Calculated properties

Within rev-vdW-DF2//r²SCAN+rVV10, the etch step (*CH2)SiF3 + HCl(g) → *CH3 + SiClF3(g) (HCl breaking the last Si-C back bond) on (101)-oriented α-cristobalite SiO2 with 4.9 single surface silanol groups per square nanometer (supercell cross-section 1.63 nm²) (remark: r2SCAN+rVV10 missed its lab check on barriers) is found to have an activation barrier relative to the adsorbed reactants of 2.05 eV, a relative TS energy (separated reactants = 0) of 1.62 eV and a transition-state energy relative to the adsorbed products of 2.30 eV.

Within rev-vdW-DF2//r²SCAN+rVV10, the etch step (*Br)(*SbH)GaBr2 → the surface without it + GaBr3(g) (GaBr3 leaving; once the site has reacted with 3 HBr) on bare GaSb(110) (1.58 nm² cell) (remark: not checked against measurements; no saddle was found) is found to have an activation energy Ea of 1.28 eV.

Within r²SCAN+rVV10, the ligand transfer O* + SOF2 → O-SOF* + F*, which hands F to a top Zn atom (originally bonded to 3 O) on bare wz-ZnO(10-10) (1.34 nm^2 surface supercell) (remark: not checked against measurements) is found to have an activation barrier relative to the adsorbed state of 0.43 eV, a transition-state energy vs. reactants at infinite separation of -0.53 eV and a reverse reaction barrier of 1.68 eV.

The reaction O-H* + Zr(OMe)4 → O-Zr(OMe)3* + MeOH (first ligand exchange) on α-Al2O3(0001) hydroxylated to 15.3 bridging OH/nm² (slab area 1.37 nm² per cell) was studied in rev-vdW-DF2//r²SCAN+rVV10 (remark: r2SCAN+rVV10 missed its lab check on barriers), where its energy barrier relative to the adsorbed reactants equals 0.32 eV, its relative energy of the TS (separated reactants = 0) equals -1.46 eV, its transition-state energy relative to the adsorbed products equals 0.59 eV and its effective barrier with desorption included (largest climb from any state to a later one along the reaction path) equals 0.74 eV.

Within PBE0-D3(BJ) on r²SCAN+rVV10 geometries, the reaction Nb-O + H2S → Nb-SH + H-O of one molecule with one Nb-O bond in Nb2O5 (amorphous) (for one representative 2.01 Å Nb–O bond, attacked Nb coordinated by 5 O, leaving O by 2 Nb, Nb–O–Nb angle 141°) (remark: barely checked against measurements; a learned potential made the glass; other bonds change too; probably about 0.2 eV too low, to judge by coupled cluster on molecules; the search is unsure in glasses with a metal; includes the molecule's move from another atom, where it may react more easily; the attacked bond doesn't fully break) is found to have an activation energy relative to the molecule's lowest-energy state next to the bond of 1.06 eV.

Within RPBE//r²SCAN+rVV10, the reaction Si-N-H* + TaCl5 → Si-N-TaCl4* + HCl (next cycle's ligand exchange; following N-H* + SiCl4 → N-SiCl3* + HCl and then N-SiCl3* + NH3 → N-SiCl2(NH2)* + HCl and then N-SiCl2(NH2)* + NH3 → N-SiCl(NH2)2* + HCl and then N-SiCl(NH2)2* + NH3 → N-Si(NH2)3* + HCl; the grafted Si is bonded to one NH of the surface) on β-Si3N4(0001) (NH2: 6.0/nm², NH: 6.0/nm²) (slab area 1.50 nm² per cell) (remark: r2SCAN+rVV10 missed its lab check on barriers; a higher saddle may lie on the way) is found to have an energy barrier relative to the adsorbed reactants of 1.23 eV, a relative energy of the TS (separated reactants = 0) of 0.61 eV, a reverse activation energy (largest rise from a minimum to a saddle point) of 0.66 eV and an effective barrier with desorption included (largest climb from any state to a later one along the reaction path) of 1.23 eV.

The reaction O-Ti(OiPr)3* → O-TiH(OiPr)2* + Me2C=O (β-hydride elimination; following O-H* + Ti(OiPr)4 → O-Ti(OiPr)3* + iPrOH; the grafted Ti is bonded to one O and one OH of the surface) on hydroxylated anatase TiO2(001), OH_t density = 4.7 nm⁻² (t = terminal) (periodic surface cell, 1.28 nm²) was studied in ωB97M-V//r²SCAN+rVV10 (remark: not checked against measurements; the saddle may be that of another motion), where its reaction barrier equals 2.09 eV and its barrier for the back reaction of the adsorbed products equals 0.26 eV.

Within r²SCAN+rVV10, the reaction H2(g) + Cl* → H* + HCl(g) (exchange with a surface group; the molecule's H atom bonds to the surface group's Cl atom, and the rest of the molecule stays on the surface) at a surface Ga atom on otherwise clean GaAs(111)A-2×2 (neighbouring As capped by H, 1.66 nm² simulation cell) (remark: not checked against measurements) is found to have an activation barrier relative to the adsorbed state of 0.95 eV, a saddle-point energy relative to the separated reactants of 0.87 eV, a reverse activation energy from an intermediate of 0.63 eV and an overall reaction barrier, maximum energy rise from any state to a subsequent state, including product desorption of 1.29 eV.

Within rev-vdW-DF2//r²SCAN+rVV10, the etch step (*GeH)(*Si)2Si(OH) + HF(g) + HF(g) → (*GeH)(*Si)2SiF + HF(g) + H2O(g) (HF replacing OH, with a second HF as the proton's relay) on dimerized Si0.5Ge0.5(100) with OH at the Si end and H at the Ge end of each dimer, on alternating sides of the row (scission of the 1.66 Å bond at the Si center initially coordinated by one O (1.66 Å), two Si (2.35, 2.36 Å) and one Ge (2.47 Å), 1.22 nm² cell) (remark: r2SCAN+rVV10 missed its lab check on barriers; one random arrangement of the alloy) is found to have an activation barrier relative to the adsorbed reactants of 0.86 eV, a relative TS energy (separated reactants = 0) of -0.53 eV, a transition-state energy relative to the adsorbed products of 0.62 eV and an effective barrier (largest energy rise from an earlier to a later state along the pathway, including desorption) of 1.01 eV.

The etch step (*Si)2(*SiH)SiF + HF(g) + H2O(g) → (*Si)(*SiH)SiF2 + *SiH + H2O(g) (HF breaking the Si-Si back bond, with H2O as the proton's relay; doped with P; P in place of a subsurface Si, two bonds from the site) on Si(100)(2×1) with two H atoms per dimer (one on each Si) (supercell cross-section 1.18 nm²) was studied in RPBE//r²SCAN+rVV10 (remark: r2SCAN+rVV10 missed its lab check on barriers; a state is metallic, and so sensitive to the k-mesh; for very heavy doping, and the dopant's effect is uncertain by about 0.1 eV), where its activation barrier relative to the adsorbed reactants equals 1.37 eV and its relative TS energy (separated reactants = 0) equals 1.10 eV.

Within rev-vdW-DF2 on r²SCAN+rVV10 geometries, the reaction Ge-O + NH3 → Ge-NH2 + H-O of one molecule with one Ge-O bond in amorphous GeO2 (at the bond with the lowest transition state found) (remark: barely checked against measurements; a learned potential made the glass; probably about 0.2 eV too low, to judge by coupled cluster on molecules; not counting bonds whose product is barely a minimum) is found to have an activation energy relative to the molecule's lowest-energy state next to the bond of 0.51 eV.

Within r²SCAN+rVV10, the etch step (*Cl)(*SH)2ZnCl → the surface without it + ZnCl2(g) (ZnCl2 leaving; once the site has reacted with 2 HCl) on bare ZnS(110) (zinc-blende phase) (1.22 nm^2 surface supercell) (remark: not checked against measurements; no saddle was found) is found to have an activation energy Ea of 1.24 eV.